Calculations on a surface Zn atom (bonded to 3 O, and to O of the adsorbate; 1.5 Å below the adsorbate-free surface's top heavy atom) beside the adsorbed product of the step O-ZnMe* + H2O → O-Zn(OH)* + CH4 (earlier: ZnMe2 binds at O-H and loses Me as CH4) on hydroxylated wurtzite ZnO(0001), with 5.6 bridging OH per nm² (coverage 0.92 per nm²) with r2SCAN+rVV10 (remark: the slab has an unscreened polarization field; the product may have lower forms) yield a shortest Zn-O bond distance of 1.93 Å, a max. Zn-O bond distance of 1.96 Å and a Zn–O(ads) bond length of 2.03 Å.